First-principles data

compound  symmetry  method  result
Tm8Rh5C12  C2/m  DFT (r2SCAN)  mean Bader basin volume (Tm) 13.7 Å³; mean Bader basin volume (Rh) 19.5 Å³; mean Bader basin volume (C) 11.6 Å³
Ba2PdAu3Al4  P-4m2, no. 115  DFT (r2SCAN)  colour CIELAB (L*) 84; colour CIELAB (a*) -1; colour CIELAB (b*) 5; colour CIELAB (C*) 5
La3Pd4Sn6  Pnma, no. 62  DFT (r2SCAN)  states at the Fermi level per eV per atom of its element (La 5d) 0.53; states at the Fermi level per eV per atom of its element (La 4f) 0.085; states at the Fermi level per eV per atom of its element (Pd 4d) 0.21; states at the Fermi level per eV per atom of its element (Sn 5s) 0.050; states at the Fermi level per eV per atom of its element (Sn 5p) 0.34
CuZnSe2  R3m  DFT (r2SCAN)  volume 21.4 Å³ per atom
Mg2RhGa  P63/mmc, no. 194  DFT (r2SCAN)  computed band gap 0.00 eV
Hf2TaTe6  C2/m, no. 12  r2SCAN+rVV10  nearest neighbours (Ta–Te) 2.81 Å; nearest neighbours (Hf–Te) 2.86 Å
Sr6InCr(BO3)6  R-3, no. 148  hybrid DFT (HSE06)  computed least direct gap 5.46 eV
V3(PO4)2  P21/c  r2SCAN+U shifted to the HSE06 gap  refractive index at long wavelengths 1.71; electronic permittivity 2.93; refractive index at 589 nm 1.74; birefringence at long wavelengths 0.032; birefringence at 589 nm 0.033; Abbe number 37